According to MS1, neutral interstitial Cu in Ba2SrB2O6 in #12 (33-atom cell, from the pure elements) (remark: doubtful: it includes the strain energy of another functional's geometry) has a formation energy E_f of 4.87 eV.
According to DFT-PBEsol, Ta6SnPb in #210 has a formation enthalpy of 0.07 eV per atom.